DFT results

| Compound | Space group | System | Method | Remark | Distance from the Cr atom to its nearest neighbour, As (charge +1) [Å] | Displacement of the Cr atom from the lattice site (charge +1) [Å] | Distance from the Cr atom to its nearest neighbour, As (charge 0) [Å] | Displacement of the Cr atom from the lattice site (charge 0) [Å] | Distance from the Cr atom to its nearest neighbour, As (charge -1) [Å] | Displacement of the Cr atom from the lattice site (charge -1) [Å] |
|---|---|---|---|---|---|---|---|---|---|---|
| cubic Ga<sub>7</sub>AlAs<sub>8</sub> | #216 | Cr incorporated on the Al sublattice (Cr<sub>Al</sub>), alloy with an ordered atomic arrangement | DD-RSH-CAM | this charge state isn't settled | 2.47 | 0.11 | 2.47 | 0.05 | 2.50 | 0.05 |